Simulation summary

crystal & theory & remark & result \\
\hline
amorphous Fe$_{4}$Co$_{3}$B$_{3}$ alloy & r2SCAN & a learned potential made the glass & isochoric specific heat capacity from harmonic phonons at 500 K 0.535 J/(g K); isochoric specific heat capacity from harmonic phonons at 600 K 0.547 J/(g K) \\
amorphous Fe51B26Co23 & r2SCAN & a learned potential made the glass & isochoric specific heat capacity from harmonic phonons at 100 K 0.225 J/(g K); isochoric specific heat capacity from harmonic phonons at 150 K 0.329 J/(g K); isochoric specific heat capacity from harmonic phonons at 200 K 0.394 J/(g K); isochoric specific heat capacity from harmonic phonons at 250 K 0.436 J/(g K); isochoric specific heat capacity from harmonic phonons at 300 K 0.465 J/(g K); isochoric specific heat capacity from harmonic phonons at 400 K 0.499 J/(g K) \\